Simulation summary

a-SiO2 with a surface OH coverage of 4.1 per nm², reaction O-H* + Hf(NMe2)4 → O-Hf(NMe2)3* + HNMe2 (Hf(NMe2)4 = tetrakis(dimethylamido)hafnium) at a full inhibitor layer of methanesulfonic acid (bound by MeSO3H + OH* → CH3SO3* + H2O; 3.4 per nm²), less one molecule per cell,, 1.45 nm² surface unit cell, gas-phase pressure of 10 Pa by transition-state theory on ωB97M-V//r²SCAN+rVV10 (remark: not checked against measurements; one patch of a glass that a learned potential made; the slab has a lower form; with estimated vibrations) → log10 k_des (k_des in s⁻¹) for the gaseous product at 250 °C 12.8